## tetragonal tungsten bronze K0.6Li0.4NbO3 in #127, -1.5% biaxial strain in the (110) plane
DFT (PBEsol) results
calculated lowest direct band-gap energy E_dir: 2.217 eV
experiment: unstrained K0.6Li0.4NbO3 (P4bm): band gap = 3.2 eV (298 K)

## Li6TaBiO8 in #42
evGW0@r2SCAN results
calculated lowest direct band-gap energy E_dir: 4.896 eV

## ordered Mg0.5Zn0.5S0.5Se0.5 in #6, -1.6% biaxial strain in the (001) plane
DD-r2SCANH results
calculated lowest direct band-gap energy E_dir: 3.715 eV

## SnInBiTe4, sheet
hybrid DFT (HSE06) results
calculated lowest direct band-gap energy E_dir: 1.073 eV

## wurtzite cadmium oxide, -2% uniaxial strain along [11-20]
hybrid DFT (HSE06) results
calculated lowest direct band-gap energy E_dir: 1.088 eV
experiment: CdO (Fm-3m): smallest direct gap = 2.29 eV (polycrystal, optical, degenerate n-type, annealed at 1000 C, Burstein shifted, photocurrent spectroscopy)

## CuBSSe in Cc
hybrid DFT (HSE06) results
calculated lowest direct band-gap energy E_dir: 2.393 eV
hole effective mass (harmonic mean over directions): 0.385 m_0

## InGa4Sb5 in Imm2, on the lattice of InAl4Sb5
hybrid DFT (HSE06) results
calculated lowest direct band-gap energy E_dir: 0.442 eV

## SnGeSeTe in R3m
HISS results
calculated lowest direct band-gap energy E_dir: 0.655 eV

## C28H24N2O4S4 in #2
revPBE0 results
calculated lowest direct band-gap energy E_dir: 2.635 eV

## BaMgAg2V2O8 in #147, +1.6% uniaxial strain along [0001], other dimensions held
SCAN results
calculated lowest direct band-gap energy E_dir: 3.354 eV

## WSeTe in #164
r2SCAN+D3(BJ) results
calculated lowest direct band-gap energy E_dir: 0.580 eV

## C16H6Cl2N4 in P21/c, at 1.5 GPa
DSH results
calculated lowest direct band-gap energy E_dir: 3.219 eV

## SrZrSe3 (strontium zirconium selenide) in #62, +1% uniaxial strain along [001]
hybrid DFT (HSE06) results
calculated lowest direct band-gap energy E_dir: 0.896 eV

## C4H10Se in P1, +1.5% biaxial strain in the (010) plane, other dimensions held
DFT (LDA) results
calculated lowest direct band-gap energy E_dir: 3.915 eV

## CTe2 (carbon ditelluride) in #166
HSE06+D3 results
calculated lowest direct band-gap energy E_dir: 1.986 eV
hole effective mass (harmonic mean over directions): 0.537 m_0
elastic stiffness coefficient c11: 4.55 GPa
elastic stiffness coefficient c12: 4.63 GPa
elastic stiffness coefficient c13: 0.00 GPa
elastic stiffness coefficient c33: 9.36 GPa

## K2LaSbTe3S in #6
evGW@r2SCAN results
calculated lowest direct band-gap energy E_dir: 2.724 eV